DFT (PBE) gives CoAsP<sub>3</sub> (space group C2/c) a largest single-site spin moment (m<sub>max</sub>) of 0.000 Bohr magnetons. r2SCAN meta-GGA predicts that Li<sub>2</sub>FeSi<sub>2</sub>O<sub>6</sub> (space group C2/c) has a largest single-site spin moment (m<sub>max</sub>) of 3.610 Bohr magnetons. HSE06 hybrid DFT predicts that Ruddlesden–Popper Sr<sub>2</sub>FeO<sub>3</sub>F has a largest single-site spin moment (m<sub>max</sub>) of 4.172 Bohr magnetons. DFT (PBE) gives potassium nickel arsenide (K<sub>5</sub>NiAs<sub>2</sub>) (space group P6<sub>3</sub>/mmc) a largest single-site spin moment (m<sub>max</sub>) of 0.630 Bohr magnetons. r2SCAN meta-GGA predicts that MnCo3B4O12 (space group R-3) has a largest single-site spin moment (m<sub>max</sub>) of 3.020 Bohr magnetons. AM05 gives HgV<sub>2</sub>P<sub>4</sub>O<sub>14</sub> (space group P-1) (-1% biaxial strain in the (010) plane) a largest single-site spin moment (m<sub>max</sub>) of 1.474 Bohr magnetons. r2SCAN meta-GGA predicts that manganese cobalt nickel oxide (MnCoNi<sub>4</sub>O<sub>8</sub>) (space group F-43m) has a largest single-site spin moment (m<sub>max</sub>) of 3.760 Bohr magnetons. PBE+U predicts that NaMoV5O15 (space group Cm) has a largest single-site spin moment (m<sub>max</sub>) of 1.020 Bohr magnetons. DFT (PBEsol) predicts that K<sub>3</sub>Mo<sub>2</sub>OBr<sub>10</sub> (space group I4/mmm) has a largest single-site spin moment (m<sub>max</sub>) of 1.225 Bohr magnetons. optB88-vdW gives strontium iron hafnium oxide (SrFe<sub>2</sub>HfO<sub>6</sub>) (space group R3) (+1% biaxial strain in the (0001) plane) a largest single-site spin moment (m<sub>max</sub>) of 3.744 Bohr magnetons. r2SCAN meta-GGA predicts that Ce<sub>2</sub>S<sub>2</sub>Te (space group P-3m1) has a largest single-site spin moment (m<sub>max</sub>) of 0.965 Bohr magnetons. r2SCAN meta-GGA gives sodium manganese fluoride (NaMn<sub>4</sub>F<sub>13</sub>) (space group I-4) a largest single-site spin moment (m<sub>max</sub>) of 3.790 Bohr magnetons.